Crystal & Space group & Theory & Result \\
\hline
orthorhombic URuSi & Pnma & r2SCAN & plasma frequency 1.29 eV; rms Fermi velocity 1.24 ×10⁵ m/s; resistivity times mean free path 39.5 ×10⁻¹⁶ Ω m²; lowest plasma frequency 1.14 eV; highest plasma frequency 1.46 eV; resistivity times mean free path along best axis 34.9 ×10⁻¹⁶ Ω m² \\
orthorhombic La4AuN2 & Cmcm & r2SCAN & plasma frequency 1.77 eV; rms Fermi velocity 2.13 ×10⁵ m/s; resistivity times mean free path 36.1 ×10⁻¹⁶ Ω m²; lowest plasma frequency 1.16 eV; highest plasma frequency 2.34 eV; resistivity times mean free path along best axis 20.7 ×10⁻¹⁶ Ω m² \\
monoclinic Ca2InN2 & C2/m & r2SCAN & plasma frequency 0.30 eV; rms Fermi velocity 1.17 ×10⁵ m/s; resistivity times mean free path 674 ×10⁻¹⁶ Ω m²; lowest plasma frequency 0.18 eV; highest plasma frequency 0.37 eV; resistivity times mean free path along best axis 500 ×10⁻¹⁶ Ω m² \\
cubic BaF & I-43m & r2SCAN & plasma frequency 0.23 eV; rms Fermi velocity 1.66 ×10⁵ m/s \\
Ca3La4Co2 & C2/m & r2SCAN & plasma frequency 1.56 eV; rms Fermi velocity 2.16 ×10⁵ m/s; resistivity times mean free path 47.7 ×10⁻¹⁶ Ω m²; lowest plasma frequency 1.34 eV; highest plasma frequency 1.76 eV; resistivity times mean free path along best axis 38.6 ×10⁻¹⁶ Ω m² \\
triclinic Ca4C3S & P-1 & r2SCAN & plasma frequency 0.31 eV; rms Fermi velocity 2.22 ×10⁵ m/s; lowest plasma frequency 0.11 eV; highest plasma frequency 0.48 eV; resistivity times mean free path along best axis 615 ×10⁻¹⁶ Ω m² \\
cubic ZrFeIrIn & F-43m & r2SCAN & plasma frequency 3.21 eV; rms Fermi velocity 4.44 ×10⁵ m/s; resistivity times mean free path 22.3 ×10⁻¹⁶ Ω m² \\
monoclinic CsHgN & C2/m & r2SCAN+rVV10 & plasma frequency 2.69 eV; rms Fermi velocity 4.03 ×10⁵ m/s; resistivity times mean free path 33.1 ×10⁻¹⁶ Ω m²; lowest plasma frequency 0.56 eV; highest plasma frequency 3.33 eV; resistivity times mean free path along best axis 22.5 ×10⁻¹⁶ Ω m² \\
tetragonal ordered Ba0.5Sr1.5Mg & P4/mmm & r2SCAN & plasma frequency 2.92 eV; rms Fermi velocity 5.12 ×10⁵ m/s; resistivity times mean free path 32.1 ×10⁻¹⁶ Ω m²; lowest plasma frequency 0.78 eV; highest plasma frequency 3.53 eV; resistivity times mean free path along best axis 22.3 ×10⁻¹⁶ Ω m² \\
BaSr3Ca8 & Cm & r2SCAN & plasma frequency 0.85 eV; rms Fermi velocity 1.87 ×10⁵ m/s; resistivity times mean free path 140 ×10⁻¹⁶ Ω m²; lowest plasma frequency 0.76 eV; highest plasma frequency 0.97 eV; resistivity times mean free path along best axis 103 ×10⁻¹⁶ Ω m² \\
Ca3Cu6Si2 & Im-3m & r2SCAN & plasma frequency 2.90 eV; rms Fermi velocity 3.89 ×10⁵ m/s; resistivity times mean free path 24.1 ×10⁻¹⁶ Ω m² \\
orthorhombic Ba3Pd & Imm2 & r2SCAN+rVV10 & plasma frequency 1.23 eV; rms Fermi velocity 2.21 ×10⁵ m/s; resistivity times mean free path 78.1 ×10⁻¹⁶ Ω m²; lowest plasma frequency 1.06 eV; highest plasma frequency 1.31 eV; resistivity times mean free path along best axis 70.1 ×10⁻¹⁶ Ω m² \\
cubic La6Al2C & Fm-3m & r2SCAN & plasma frequency 2.54 eV; rms Fermi velocity 3.78 ×10⁵ m/s; resistivity times mean free path 31.0 ×10⁻¹⁶ Ω m² \\
orthorhombic Sr2Ca3Mg2 & Cmmm & r2SCAN & plasma frequency 3.17 eV; rms Fermi velocity 4.15 ×10⁵ m/s; resistivity times mean free path 23.1 ×10⁻¹⁶ Ω m²; lowest plasma frequency 1.75 eV; highest plasma frequency 3.71 eV; resistivity times mean free path along best axis 17.3 ×10⁻¹⁶ Ω m² \\
tetragonal CrMnFeGe & I-4m2 & r2SCAN & plasma frequency 3.16 eV; rms Fermi velocity 2.97 ×10⁵ m/s; resistivity times mean free path 15.9 ×10⁻¹⁶ Ω m²; lowest plasma frequency 2.75 eV; highest plasma frequency 3.35 eV; resistivity times mean free path along best axis 13.2 ×10⁻¹⁶ Ω m² \\
Y5AgGa2 & I4/mcm & r2SCAN & plasma frequency 1.34 eV; rms Fermi velocity 1.98 ×10⁵ m/s; resistivity times mean free path 56.7 ×10⁻¹⁶ Ω m²; lowest plasma frequency 1.25 eV; highest plasma frequency 1.38 eV; resistivity times mean free path along best axis 54.2 ×10⁻¹⁶ Ω m² \\